Zn5Se4S [R3m] by r²SCAN+rVV10 -> magnetic moment per atom 0.00 μB per atom
KBi5Nb4O18 [Cm] by r2SCAN meta-GGA -> magnetic moment per atom 0.00 μB per atom
BaTe3 [P-42_1m] by r2SCAN meta-GGA -> magnetic moment per atom 0.00 μB per atom
CuZr4S8 [P3m1] by r2SCAN meta-GGA -> magnetic moment per atom 0.00 μB per atom